Simulation summary

PBEsol gives the (110) surface of VMn2Ga [Fm-3m] (4.1 Å film) (remark: doubtful) a net magnetic moment of 0.78 μB per atom.